Formula	Case	Theory	Remark	Result
amorphous In-Zn oxide (In:Zn = 1:1)	In atom (bonded to 6 O; 2.92 Å from the defect) at interstitial H (charge +1; as a hydroxyl; nearest metals Zn at 2.2 Å, In at 2.6 Å, In at 2.7 Å, In at 2.7 Å and In at 2.9 Å)	HSE06 on r²SCAN geometries	such values missed their lab check, which had only other elements; a learned potential made the glass	C_Q (e²qQ/h) of ¹¹⁵In 195 MHz
amorphous InZnO_x (In/Zn = 2/1)	In atom (bonded to 6 O at 2.09 to 2.44 Å), defect-free, melt-quenched sample 8	DFT (r2SCAN)	such values missed their lab check, which had only other elements; a learned potential made the glass	C_Q (e²qQ/h) of ¹¹⁵In 271 MHz; quadrupolar asymmetry parameter η_Q 0.24
a-InGaZnO (In:Ga:Zn = 2:3:1)	In atom (bonded to 4 O and 1 H; to 4 O without the defect; 1.87 Å from the defect) at an O vacancy holding two H (charge +2; as one H on metal and a hydroxyl; the missing O was bonded to 2 In and 1 Ga; nearest metals Ga at 1.8 Å, In at 2.1 Å, In at 2.5 Å, Ga at 2.9 Å and Zn at 3.1 Å)	HSE06 on r²SCAN geometries	such values missed their lab check, which had only other elements; a learned potential made the glass	C_Q (e²qQ/h) of ¹¹⁵In -418 MHz
a-InGaZnO (In:Ga:Zn = 10:1:1)	In atom (bonded to 4 O; to 5 O without the defect; 3.63 Å from the defect) at an O vacancy (charge +2; the missing O was bonded to 2 In and 1 Zn; nearest metals Zn at 1.7 Å, In at 2.5 Å, In at 2.6 Å, In at 3.4 Å and In at 3.5 Å)	DFT (r2SCAN)	such values missed their lab check, which had only other elements; a learned potential made the glass	C_Q (e²qQ/h) of ¹¹⁵In -287 MHz; quadrupolar asymmetry parameter η_Q 0.08
a-InGaZnO (In:Ga:Zn = 3:2:1)	In atom (bonded to 6 O at 2.10 to 2.43 Å), defect-free, melt-quenched sample 6	HSE06 on r²SCAN geometries	such values missed their lab check, which had only other elements; a learned potential made the glass; the sign means little, as η is near 1	C_Q (e²qQ/h) of ¹¹⁵In 237 MHz
amorphous InGaO_x (In/Ga = 3/1)	In atom (bonded to 6 O; 3.63 Å from the defect) at interstitial H (charge -1; as H on metal; nearest metals In at 1.7 Å, In at 2.1 Å, In at 2.9 Å, Ga at 3.0 Å and In at 3.6 Å)	LAK on r²SCAN geometries	such values missed their lab check, which had only other elements; a learned potential made the glass; usually not the lowest form at this charge; includes a lasting rearrangement of the glass	C_Q (e²qQ/h) of ¹¹⁵In 156 MHz
amorphous InZnO_x (In/Zn = 1/2)	In atom (bonded to 6 O at 2.13 to 2.32 Å), defect-free, melt-quenched sample 7	HSE06 on r²SCAN geometries	such values missed their lab check, which had only other elements; a learned potential made the glass	C_Q (e²qQ/h) of ¹¹⁵In -163 MHz
a-InGaZnO (In:Ga:Zn = 4:1:1)	In atom (bonded to 5 O; to 6 O without the defect; 2.70 Å from the defect) at an O vacancy holding one H (charge -1; as H on metal; the missing O was bonded to 4 In; nearest metals In at 1.9 Å, In at 1.9 Å, In at 2.2 Å, In at 2.7 Å and In at 3.9 Å)	HSE06 on r²SCAN geometries	such values missed their lab check, which had only other elements; a learned potential made the glass; it may ionize in a larger cell; metals trap two of the electrons, and in HSE06 such forms are almost never as stable as charge +1	C_Q (e²qQ/h) of ¹¹⁵In -197 MHz